Simulation summary

## Zr2Au3Al4 (space group Cmce, No. 64), (110) slab
r²SCAN results
surface energy per unit area: 1.62 J/m^2

## BaCa3Mg8N8 (space group P-3m1), (02-21) surface
r²SCAN results
ionization potential: 3.01 eV

## Li2TaNbO4 (space group Amm2, No. 38)
r2SCAN+rVV10 results
heat of formation: -2.65 eV per atom

## Ca3MnN3 (space group P6_3/m, No. 176)
r²SCAN results
net magnetization: 0.00 μB/atom

## Ge4Te3Se4 (space group P-1, No. 2)
r2SCAN+rVV10 results
cell volume per atom: 28.9 Å³ per atom

## MgPdO3 (space group R-3, No. 148)
GW (G0W0@r2SCAN) results
computed energy band gap: 3.24 eV

## Ga3AsS3 (space group Pc)
r2SCAN+rVV10 results
computed energy band gap: 2.12 eV

## C-type Dy2O3
HSE06 results
remark: 4f levels left out
computed min. direct gap: 5.50 eV
experiment: band gap = 4.8 eV

## PdGaSn (space group F-43m, No. 216), (110) slab
r²SCAN results
E_vac − EF: 4.56 eV

## Mg5Te4Se (space group R-3m)
HSE06+D3 results
cell volume per atom: 23.5 Å³ per atom

## RuOsTe4 (space group P2/m, No. 10)
r2SCAN+rVV10 results
heat of formation: -0.28 eV per atom

## Gd2Mo3O12 (space group P2_13, No. 198)
r²SCAN results
remark: the magnetic order is undecided
site magnetic moment (max.): 6.86 Bohr magnetons
Js: 0.00 T
magnetic energy difference ΔE = E_other − EFM (lowest-energy other order): 0.0 meV per magnetic atom